First-principles data

Compound & Space group & System & Method & Result & measured \\
\hline
Sr4ZrN4 & P-1, no. 2 & - & the study of doping limits (r2SCAN, against HSE06's band edges) & n-type dopability limit below the conduction-band minimum (CBM) -0.88 eV; Fermi-level limit for hole doping, measured upward from the top of the valence band 0.72 eV; min(n-type doping limit below CBM, p-type doping limit above VBM) -0.88 eV & - \\
La4S2I3 & P-3m1, no. 164 & - & r2SCAN+rVV10 & density 5.77 g cm⁻³; formation energy with respect to competing phases 18 meV per atom; cohesive energy Ec 4.99 eV/atom; D(EF) 0.60 per eV per atom & - \\
Ba3Rh(CN)3 & P63/m, no. 176 & - & r2SCAN meta-GGA & formation energy -0.74 eV/atom & - \\
Sr3CoON2 & P4/mmm, no. 123 & - & r2SCAN meta-GGA & formation energy -1.33 eV/atom & - \\
HgIn4Se3 (210) surface & Pmn21, no. 31 & - & r2SCAN+rVV10 & surface energy σ 0.36 J/m² & - \\
MgNiO2 & P4/mmm, no. 123 & - & r2SCAN meta-GGA & bulk modulus K 192 GPa & - \\
TiNiRh2 & P4/mmm, no. 123 & no spin & r2SCAN meta-GGA & atomic volume 13.1 Å^3/atom & - \\
hcp La (10-10) surface & - & - & r2SCAN meta-GGA & E_vac − EF 2.95 eV & La (α, hexagonal, P63/mmc): work function 3.5 eV \\
olivine Co2SiO4 & - & - & r2SCAN meta-GGA & maximum local moment m_max 2.57 Bohr magnetons; saturation magnetic polarisation Js 0.24 T; FM stabilisation energy against the most favourable competing order -10 meV per magnetic atom & ordered moment 3.87 μB (single crystal, for Co, 2.5 K, Co1 (4a) site, neutron diffraction) \\
GdTa3O9 & Pnma, no. 62 & - & r2SCAN meta-GGA & modulus of rigidity 109 GPa; modulus of elasticity 272 GPa & - \\
Ti4SiN2 & Cmcm & (023) surface & r2SCAN meta-GGA & E_vac − EF 3.56 eV & - \\
Sc3In5 & Cmmm, no. 65 & - & r2SCAN meta-GGA & maximum local moment m_max 0.26 Bohr magnetons; saturation magnetic polarisation Js 0.00 T; absolute DOS spin polarization at EF 0.00 %; FM stabilisation energy against the most favourable competing order -8 meV per magnetic atom & - \\